Simulation summary

formula	symmetry	functional	result
Ti₃TaN₂(010) surface	Cmcm	DFT (r2SCAN)	surface energy 2.68 J/m^2
Ti₃RuO₈	Immm	DFT (r2SCAN)	calculated bandgap 0.00 eV
SrCa2SiO5	I4/mcm	DFT-PBEsol	B_0 101 GPa
LaCu15CdZn8Ge7S32	P-4	DFT (r2SCAN)	magnetic moment per atom 0.00 μB per atom